crystal	space group	system	method	remark	result
hafnium zirconate	Pc	O-site vacancy neighboring F at the O position, polar orthorhombic phase, Hf and Zr in alternate (001) planes, charge 0, spin 1/2, on the O site with 2 Hf and 1 Zr at a mean 2.11 Å and the O site with 2 Hf and 2 Zr at a mean 2.19 Å, about C1 symmetry	PBEsol on HSE06 geometries	-	summed spin population Σρ(F) 0.01 electrons; summed spin population Σρ(Hf) 0.32 electrons; summed spin population Σρ(O) 0.28 electrons; summed spin population Σρ(Zr) 0.39 electrons
alpha-quartz SiO2	P3221	F on O's site next to F on O's site, charge -1, spin 1/2, about C1 symmetry	DD-PBE0 on HSE06 geometries	this charge is never the stable one	summed spin population Σρ(F) 0.03 electrons; summed spin population Σρ(O) 0.27 electrons; summed spin population Σρ(Si) 0.70 electrons
diamond cubic elemental silicon	Fd-3m	F interstitial defect neighboring a lattice vacancy, net charge -1, S = 1 spin state, roughly trigonal (C_3v)	r2SCAN on HSE06 geometries	-	summed spin population Σρ(F) 0.06 electrons; summed spin population Σρ(Si) 1.94 electrons
quartz-type germanium(IV) oxide	-	F at the O position, charge state 0, total spin 1/2, approximate point group C1	PBEsol on HSE06 geometries	this charge is never the stable one	summed spin population Σρ(F) 0.10 electrons; summed spin population Σρ(Ge) 0.46 electrons; summed spin population Σρ(O) 0.44 electrons
wurtzite gallium mononitride	-	F at the N position, q = +1, S = 1/2, approximate Cs symmetry	PBEsol on HSE06 geometries	this charge is never the stable one	summed spin population Σρ(F) 0.12 electrons; summed spin population Σρ(Ga) 0.48 electrons; summed spin population Σρ(N) 0.39 electrons
diamond-cubic germanium	-	F interstitial defect neighboring a lattice vacancy, at the measured lattice, charge -2, spin 1/2, about C1 symmetry	DD-PBE0 on HSE06 geometries	probably depends on the cell's size; sensitive to the k-mesh	summed spin population Σρ(F) 0.02 electrons; summed spin population Σρ(Ge) 0.98 electrons
baddeleyite (zirconium(IV) oxide)	-	H interstitial defect neighboring a F interstitial defect, charge state -1, total spin 1/2, approximate point group C1	r2SCAN on HSE06 geometries	this charge is never the stable one	summed spin population Σρ(F) 0.00 electrons; summed spin population Σρ(H) 0.01 electrons; summed spin population Σρ(O) 0.28 electrons; summed spin population Σρ(Zr) 0.70 electrons
disilicon dinitride oxide	Cmc2_1	N-site vacancy neighboring F at the O position, charge state +1, total spin 1/2, approximate point group C1	PBEsol on HSE06 geometries	this charge is never the stable one	summed spin population Σρ(F) 0.02 electrons; summed spin population Σρ(N) 0.20 electrons; summed spin population Σρ(O) 0.09 electrons; summed spin population Σρ(Si) 0.69 electrons
m-hafnium(IV) oxide	-	F at the O position neighboring F at the O position, net charge -1, electron spin 1/2, host O sites with 3 bonds to Hf averaging 2.08 Å and 3 averaging 2.08 Å, symmetry close to C1	PBEsol on HSE06 geometries	-	summed spin population Σρ(F) 0.03 electrons; summed spin population Σρ(Hf) 0.65 electrons; summed spin population Σρ(O) 0.33 electrons
InGaZnO4	P2/m	F on O's site next to interstitial F, Ga and Zn ordered in rows, charge +1, spin 1/2, on the O site with 2 Ga and 2 Zn at a mean 1.99 Å, about C1 symmetry	r2SCAN on HSE06 geometries	-	summed spin population Σρ(F) 0.02 electrons; summed spin population Σρ(Ga) -0.01 electrons; summed spin population Σρ(In) 0.00 electrons; summed spin population Σρ(O) 0.96 electrons; summed spin population Σρ(Zn) 0.03 electrons
zinc-blende SiGe	F-43m	F interstitial defect neighboring a Ge-site vacancy, spin-1/2 center in the ordered alloy, -2 charge state, symmetry close to Cs	PBEsol on HSE06 geometries	-	summed spin population Σρ(F) 0.02 electrons; summed spin population Σρ(Ge) 0.55 electrons; summed spin population Σρ(Si) 0.43 electrons
β-Ga2O3	C2/m	F on O's site next to a vacancy of Ga, charge 0, spin 1, on the Ga site with 4 O at a mean 1.84 Å and the O site with 3 Ga at a mean 1.91 Å, about C1 symmetry	DD-PBE0 on HSE06 geometries	-	summed spin population Σρ(F) 0.00 electrons; summed spin population Σρ(Ga) -0.04 electrons; summed spin population Σρ(O) 2.04 electrons
hexagonal La2O3	P-3m1	F on O's site, charge 0, spin 1/2, on the O site with 6 La at a mean 2.73 Å, about C3v symmetry	DD-PBE0 on HSE06 geometries	this charge is never the stable one; the defect's images may have set the spin's place	summed spin population Σρ(F) 0.02 electrons; summed spin population Σρ(La) 0.50 electrons; summed spin population Σρ(O) 0.48 electrons
bixbyite diindium trioxide	Ia-3	In-site vacancy neighboring F at the O position, -1 charge state, spin-1/2, at the In site with 6 O neighbors at an average distance of 2.19 Å, near-C1 symmetry	HSE06	this charge is never the stable one	summed spin population Σρ(F) 0.00 electrons; summed spin population Σρ(In) -0.02 electrons; summed spin population Σρ(O) 1.02 electrons
rutile tin(IV) oxide	-	Sn-site vacancy neighboring F at the O position, charge state -2, total spin 1/2, approximate point group C1	DD-PBE0 on HSE06 geometries	-	summed spin population Σρ(F) 0.00 electrons; summed spin population Σρ(O) 1.01 electrons; summed spin population Σρ(Sn) -0.01 electrons
cubic yttrium sesquioxide	Ia-3	F at the O position, charge state 0, total spin 1/2, approximate point group C1	PBEsol on HSE06 geometries	this charge is never the stable one	summed spin population Σρ(F) 0.01 electrons; summed spin population Σρ(O) 0.38 electrons; summed spin population Σρ(Y) 0.61 electrons